DFT results

When Ag5Co (P4/mmm) is calculated with r²SCAN, the atomic volume is 16.3 Å³ per atom.

We ran r²SCAN on Pb4SnTe5 (C2/m) and found that its ΔE_f is -0.46 eV atom⁻¹.

We ran r²SCAN+D3(BJ) on Rb2PdF2Br2 (Pmm2) and found that its orientationally averaged electronic relative permittivity ε_r,∞ is 2.797 and its polarization-averaged long-wavelength refractive index is 1.672.

When CaSrSTe (R3m) is calculated with optPBE-vdW, the ΔE_f is -2.03 eV atom⁻¹.

When AlB2N3 (P3m1) (-0.5% uniaxial strain along [11-20]) is calculated with PBEsol, the atomic volume is 7.4 Å³ per atom.

When rock-salt barium oxide (at 0.5 GPa) is calculated with LC-ωPBE, the computed lowest direct band-gap energy E_dir is 8.465 eV. In experiments on BaO (NaCl type, Fm-3m) at ambient pressure, the smallest direct gap is 3.98 eV (single crystal, 2 K, direct gap at X point).

When Hg2SeTe (R3m) (+3% biaxial strain in the (11-20) plane) is calculated with HSE06, the computed band gap is 0.00 eV.

When Au (Fm-3m) (-1.5% biaxial strain in the (111) plane) is calculated with LDA, the ρλ perpendicular to the c-axis is 8.152 10⁻¹⁶ Ω m², the out-of-plane (c-axis) ρλ product is 8.376 10⁻¹⁶ Ω m² and the ⟨σ_∥⟩ (tension positive) is -3.288 GPa.

When tellurium (Pm-3m) is calculated with RPA@r²SCAN, the total-energy difference E − E_P3121 is 118.8 meV/atom.

We ran BEEF-vdW on MoGaB4 (Immm) and found that its atomic volume is 9.1 Å³ per atom.

When NiCuIn (F-43m) is calculated with PET-OMat-S (machine-learned potential), the v_L (polycrystal) is 3.805 km s⁻¹, the shear sound speed (polycrystalline) is 1.338 km s⁻¹ and the elastic-constant Debye temperature T_D is 176.7 K.

We ran PBEsol+DMFT on TiTa2Si6 (C222) (remark: doubtful: differences from other cells or methods may come from unequal k-meshes, smearings or other settings) and found that its QP mass enhancement is 1.035.

We ran HSEsol on PtTe5 (P2/m) (+1.12% shear strain between [010] and [100]) and found that its D(E) averaged from about 0.2 eV below to about 0.2 eV above E_F is 0.127 states/eV per atom, its E_strain is 0.414 meV/atom and its shear stress σ_s is 0.440 GPa.

When sodium hexafluoroantimonate (R-3) (on the lattice of NaBiF6) is calculated with r²SCAN, the mean nearest-neighbor separation is 1.946 Å and the average Sb-site bond length (6 nearest neighbors) is 1.897 Å.

When stannite Ag2CdSnSe4 (+3% biaxial strain in the (110) plane) is calculated with PBEsol, the E_strain is 11.13 meV/atom and the ⟨σ_∥⟩ (tension positive) is 2.212 GPa.

When CoNiB2 (Amm2) is calculated with PET-OMat-S (machine-learned potential), the ΔE_f is -0.29 eV atom⁻¹.